{"formula": "Hf₅CN₄", "sg": "I4/mmm, No. 139", "xc": "BEEF-vdW", "remark": "doubtful", "DOS near EF (about ±0.4 eV) [states/eV per atom]": 0.259}
{"formula": "BiSc₄AsSe₂", "sg": "P2/m, No. 10", "case": "S-on-Se substitution (site 2 of 2), substituted fraction x = 1/8", "xc": "r2SCAN meta-GGA", "DOS near EF (about ±0.4 eV) [states/eV per atom]": 0.432}